Calculated properties

When NaIn3P2Se2 [P-4m2] is calculated with MACE-MPA-0 (machine-learned potential), the atomic volume is 29.0 Å³/atom.
When LiNbF6 [Fm-3m] is calculated with SevenNet-l3i5+D3(BJ) (machine-learned potential), the compression modulus is 33 GPa.
We ran HSE06+BSE on Rb2TeO3 [P321] ((0001) plane strained biaxially by -1.5%) and found that its Eb^exc of the direct-exciton ground state is 1.784 eV, its lowest optically allowed excitonic transition energy is 3.435 eV and its n(589 nm) with excitonic effects is 1.833.
We ran PBEsol on CuPt-ordered InGaP2 [R3m] and found that its formation energy per atom is -0.27 eV atom⁻¹.